Computed values

Formula; Symmetry; Case; Method; Result
NbRh; Pmma; +2% uniaxial strain along [010], other dimensions held; r²SCAN; "near-Fermi-level density of states (DOS, window half-width ≈ 0.2 eV) 1.010 states/eV per atom; mean magnitude of the group velocity on the Fermi surface 3.982 10⁵ m/s; strain energy Es 7.015 meV/atom; uniaxial stress (tension positive) 7.237 GPa"
MnFeCo2; I-4m2; on the lattice of MnFePt2; GGA-PBE; "near-Fermi-level density of states (DOS, window half-width ≈ 0.2 eV) 1.564 states/eV per atom; mean magnitude of the group velocity on the Fermi surface 1.633 10⁵ m/s; spin polarization near EF -26.45 %; maximum spin magnetic moment on a single atom 3.371 Bohr magnetons"